Simulation summary

* SrLaMgOsO6 (space group R3): DFT (r2SCAN) E<sub>form</sub> -2.70 eV atom⁻¹
* ThLaAs<sub>2</sub>S<sub>2</sub> (space group P4mm): DFT (PBE) E<sub>form</sub> -1.64 eV atom⁻¹
* RaLi<sub>2</sub>Si<sub>2</sub> (space group I4/mmm): DFT (r2SCAN) E<sub>form</sub> -0.27 eV atom⁻¹
* Al<sub>6</sub>Mg<sub>2</sub>Ce<sub>2</sub>C<sub>7</sub> (space group R-3m): DFT (r2SCAN) E<sub>form</sub> -0.25 eV atom⁻¹
* YLiRb<sub>2</sub>Sb<sub>2</sub> (space group P-4m2): DFT (r2SCAN) E<sub>form</sub> -0.90 eV atom⁻¹
* Os<sub>2</sub>W<sub>8</sub>C<sub>7</sub> (space group R-3m): DFT (PBEsol) E<sub>form</sub> -0.14 eV atom⁻¹
* GaCuU (space group P6<sub>3</sub>mc): DFT (r2SCAN) E<sub>form</sub> -0.18 eV atom⁻¹
* ReMgH<sub>8</sub> (space group C2/m): DFT (PBEsol) E<sub>form</sub> -0.15 eV atom⁻¹
* NiFe<sub>3</sub>Sr<sub>2</sub>As<sub>4</sub> (space group P-1): DFT (r2SCAN) E<sub>form</sub> -0.66 eV atom⁻¹
* Ar<sub>2</sub>FeScF<sub>6</sub> (space group Fm-3m): r2SCAN+U E<sub>form</sub> -2.62 eV atom⁻¹
* Os<sub>3</sub>Hf<sub>2</sub>Sb<sub>2</sub> (space group R3m): DFT (PBE) E<sub>form</sub> -0.26 eV atom⁻¹
* MgMo2O7 (space group R-3): r2SCAN+U E<sub>form</sub> -2.18 eV atom⁻¹